| Crystal | Space group | Theory | Result |
|---|---|---|---|
| LiPbGaF6 | No. 163 | r²SCAN | formation energy -2.88 eV per atom |
| CsBaBr3 | No. 62 | r²SCAN | formation energy -2.34 eV per atom |
| GeS2 | P-3m1 | PBE | calculated least direct gap 1.14 eV |
| CsCuSe | Cmcm | HSE06 | calculated least direct gap 2.67 eV |
| YOs2Si2 | No. 139 | r²SCAN+rVV10 | density 10.54 g/cm³; energy above competing phases -94 meV/atom; cohesive energy 7.01 eV/atom; states at Fermi level 0.51 per eV per atom |
| titanium trihydride (TiH3) | No. 225 | r²SCAN | density 3.79 g/cm³; energy above competing phases 228 meV/atom; cohesive energy 3.10 eV/atom; states at Fermi level 0.36 per eV per atom |
| BeCN2 | No. 119 | TASK | calculated band gap 4.73 eV |
| LiBaInP2 | No. 10 | PBE | formation energy -0.77 eV per atom |
| Sr2CoMnO5 | Ima2 | r²SCAN | density 5.19 g/cm³; energy above competing phases 40 meV/atom; cohesive energy 5.24 eV/atom |
| LaCo4B | P6/mmm | r²SCAN | volume 12.9 Å³ per atom |
| BaPb2O3 | No. 8 | HSE06 | calculated least direct gap 2.20 eV |
| SrMnO2 | No. 152 | r²SCAN+U | density 4.54 g/cm³; energy above competing phases 60 meV/atom |
| Sc2CCl2 | No. 166 | HSE06 | calculated band gap 1.67 eV |
| sodium lutetium double tungstate (NaLuW2O8) | No. 119 | r²SCAN | volume 14.2 Å³ per atom |
| Li3Sc3Te2O12 | No. 146 | HSE06 | calculated least direct gap 5.54 eV |
| MgCo3Rh4 | No. 229 | r²SCAN | density 9.55 g/cm³; energy above competing phases 11 meV/atom; cohesive energy 4.83 eV/atom; states at Fermi level 0.58 per eV per atom |
| MnPtO4 | Cmmm | r²SCAN | density 8.66 g/cm³; energy above competing phases 26 meV/atom; cohesive energy 4.67 eV/atom; states at Fermi level 0.04 per eV per atom |
| Sc3NbFe2Si4 | No. 8 | r²SCAN | density 4.76 g/cm³; energy above competing phases 52 meV/atom; cohesive energy 5.31 eV/atom; states at Fermi level 0.51 per eV per atom |
| Ba2Mn3FeAs4 | No. 51 | r²SCAN | magnetic moment 0.00 μB per atom |
| Ru2Ir2Zn | No. 164 | r²SCAN | formation energy -0.10 eV per atom |
| LiBe(BH4)H2 | No. 9 | PBE | calculated least direct gap 5.72 eV |
| K3Ag3As2 | No. 166 | PBE | density 4.27 g/cm³; energy above competing phases -52 meV/atom; cohesive energy 2.39 eV/atom |
| Ce3Mn2Ta2O12 | P1 | PBE | magnetic moment 0.00 μB per atom |
| CH4SCl4 | No. 2 | r²SCAN+D4 | density 1.85 g/cm³; energy above competing phases 133 meV/atom |
| KCoH8 | I-4m2 | r²SCAN | magnetic moment 0.00 μB per atom |
| antimony(III) oxide fluoride (SbOF) | No. 11 | PBE | formation energy -1.69 eV per atom |
| RbBi2F7 | No. 1 | r²SCAN | magnetic moment 0.00 μB per atom |
| NaLiB2O4 | No. 82 | r²SCAN+rVV10 | magnetic moment 0.00 μB per atom |
| AgBa2O2Cl | No. 166 | PBE | volume 26.6 Å³ per atom |
| AcSiO2N | No. 36 | r²SCAN | magnetic moment 0.00 μB per atom |
| NaLiP2O6 | No. 21 | HSE06 | magnetic moment 0.00 μB per atom |
| Mn2Ni2GeSi | No. 26 | r²SCAN | largest atomic moment 3.34 μB; magnetisation 0.98 T; size of the spin polarisation at Fermi level 28 %; lead of parallel spins over the best other order 39 meV per magnetic atom |